Calculations on an isolated slab with 6 metal-atom layers built from bulk P21/c ZrO$_2$ in the (111) orientation (bare slab, 1 Sr_Zr + 1 V_O per 49 Å² cell, Sr in the topmost cation layer) with r2SCAN+rVV10 (remark: not checked against measurements) yield an average effective coordination number of Sr of 5.0, an average bond length d$_{avg}$ at the Sr site of 2.474 Å, an average net Bader charge per Sr atom of 1.64 e, a distance from the O vacancy to the nearest Sr atom of 1.90 Å and a bond-vector change averaged over bonds far from the dopants of 0.01 Å.